Computed values

At the DFT-r2SCAN level, Sn2NiTi5 (Pm) shows a N(E_F) of 0.49 per eV per atom.
According to r2SCAN+rVV10, Ca8P5 (Amm2) has a N(E_F) of 0.28 per eV per atom.
At the DFT-r2SCAN level, SnTaHf6 (Pm-3) shows a N(E_F) of 1.18 per eV per atom.
At the DFT-r2SCAN level, Pt4PdTi (Cmmm) shows a N(E_F) of 0.69 per eV per atom.